DFT results

ωB97M-V//r²SCAN+rVV10 run on F-terminated m-HfO2(-111) (18.3 F nm⁻²), ligand transfer F* + Al(CH3)3 → CH3* + AlF(CH3)2, which hands CH3 to a top Hf atom (originally bonded to 5 F and 3 O), 1.31 nm² cell (remark: not checked against measurements; the starting site has a lower form; the surface is metastable, as it has a lower form) finished: energy of adsorption before the reaction step (negative if bound) = -0.82 eV, ΔEr from isolated reactants to desorbed products = 0.18 eV, final-state energy before desorption, relative to the separated reactants = -1.21 eV, reaction energy of the product desorption step = 1.39 eV
HSE06-D3(BJ)//r²SCAN+rVV10 run on Si(111), with one H on each top Si atom, etch step (*Si)3SiF + HF(g) → (*Si)2SiF2 + *SiH (HF breaking the Si-Si back bond), 1.15 nm² cell (remark: not checked against measurements) finished: energy of adsorption before the reaction step (negative if bound) = -0.27 eV, E(product) − E(separated reactants) = -0.42 eV
RPBE//r²SCAN+rVV10 run on hydroxylated low-cristobalite SiO2(101) with 4.9 non-geminal silanols per nm², etch step (*O)2SiF2 + CF2(g) → (*O)SiF2-CF2-*O (CF2 inserting into the Si-O back bond; once the site has reacted with 1 HF), 1.63 nm² cell (remark: not checked against measurements) finished: energy of adsorption before the reaction step (negative if bound) = -0.10 eV, E(product) − E(separated reactants) = -0.33 eV
RPBE//r²SCAN+rVV10 run on β-phase Si3N4(0001) with surface group densities of 6.0 nm⁻² (NH2) and 6.0 nm⁻² (NH), reaction N-H* + Hf(OMe)4 → N-Hf(OMe)3* + MeOH (first ligand exchange), 1.50 nm² cell (remark: not checked against measurements) finished: energy of adsorption before reaction, with negative values for bound states = 0.12 eV, reaction energy after desorption of the gaseous product, relative to the separated reactants = 0.86 eV, ΔE_rxn from the separated reactants to the separated products, at the most favourable site found = 1.11 eV, product-complex energy relative to the separated reactants (products adsorbed, not yet desorbed) = 0.67 eV, E_des (product) = 0.18 eV
ωB97M-V//r²SCAN+rVV10 run on stepped 4H-SiC(0001) surface with bilayer steps, H-terminated except at the reaction site, reaction Si2H6(g) → SiH3* + SiH3* (dissociative adsorption; SiH3 goes to the C atom and SiH3 to the Si atom) at an atom of a step's edge and a top atom bonded to it (bare C and bare Si), 2.62 nm² cell (remark: not checked against measurements) finished: energy of adsorption before reaction, with negative values for bound states = -0.78 eV, energy of the product relative to the separated reactants = -2.83 eV
r²SCAN+rVV10 run on amorphous Si2N2O with 1.7 NH2, 3.4 OH and 3.4 NH per nm², etch step (*NH)2(*O)Si(OH) + HF(g) → (*NH)2SiF(OH) + *OH (HF breaking the Si-O back bond, with a neighbouring group of the surface as the proton's relay), at the Si that starts bonded to O at 1.62, O at 1.66, N at 1.70 and N at 1.73 Å, whose 1.66 Å bond breaks, 1.18 nm² cell (remark: not checked against measurements; one patch of a glass that a learned potential made; one site of one small amorphous model; the surface is metastable, as it has a lower form) finished: energy change on adsorption of the intact reactant (negative if bound) = -0.52 eV, E(product) − E(separated reactants) at the best site found = -0.85 eV
RPBE//r²SCAN+rVV10 run on otherwise H-terminated Si(110), reaction SiHCl3(g) → SiHCl2* + Cl* (dissociative adsorption; SiHCl2 goes to the Ge atom and Cl to the Si atom) at two bonded surface atoms (bare Si and bare Ge), 1.25 nm² cell (remark: not checked against measurements) finished: energy of adsorption before reaction, with negative values for bound states = 0.25 eV, energy of the product relative to the separated reactants = -0.94 eV
r²SCAN+rVV10 run on Cl-covered Si0.75Ge0.25(001)-2×1, coherently strained to Si (−1.0% in-plane strain), reaction H(g) + Cl* → HCl(g) (abstraction by a radical) at a surface Si atom, 2.36 nm² cell (remark: not checked against measurements; one random arrangement of the alloy) finished: energy of adsorption before reaction, with negative values for bound states = -0.07 eV, reaction energy after desorption of the gaseous product, relative to the separated reactants = -0.37 eV, product-complex energy relative to the separated reactants (products adsorbed, not yet desorbed) = -0.63 eV, E_des (product) = 0.26 eV
ωB97M-V//r²SCAN+rVV10 run on clean GaAs(001)-β2(2×4), reaction H2(g) → H* + H* (dissociative adsorption) at the two atoms of one dimer (bare As and bare As), the dimer is a top one, 2.55 nm² cell (remark: not checked against measurements) finished: energy of adsorption before reaction, with negative values for bound states = -0.12 eV, energy of the product relative to the separated reactants = 0.99 eV
rev-vdW-DF2//r²SCAN+rVV10 run on hydroxylated MgO(111) with 13.1 bridging OH per nm², reaction O-H* + HfCl4 → O-HfCl3* + HCl (first ligand exchange), 0.91 nm² cell (remark: not checked against measurements) finished: energy of adsorption before reaction, with negative values for bound states = -2.24 eV, reaction energy after desorption of the gaseous product, relative to the separated reactants = -1.87 eV, product-complex energy relative to the separated reactants (products adsorbed, not yet desorbed) = -2.26 eV, E_des (product) = 0.39 eV
RPBE//r²SCAN+rVV10 run on H-terminated Ge(111), reaction Ge2H6(g) + H* → GeH3* + GeH4(g) (exchange with a surface group; the molecule's Ge atom gives one of its own H atoms to the leaving group, and takes the surface's) at a surface Ge atom, 1.25 nm² cell (remark: not checked against measurements) finished: energy of adsorption before reaction, with negative values for bound states = 0.18 eV, reaction energy after desorption of the gaseous product, relative to the separated reactants = -0.08 eV, product-complex energy relative to the separated reactants (products adsorbed, not yet desorbed) = 0.04 eV, E_des (product) = -0.12 eV
rev-vdW-DF2//r²SCAN+rVV10 run on (100) surface of HfF4, ligand transfer F* + HCl → Cl* + HF, which hands Cl to a top Hf atom (originally bonded to 6 F), 1.52 nm² cell (remark: not checked against measurements) finished: energy of adsorption before the reaction step (negative if bound) = -0.53 eV, ΔEr from isolated reactants to desorbed products = 0.25 eV, final-state energy before desorption, relative to the separated reactants = -0.11 eV, reaction energy of the product desorption step = 0.36 eV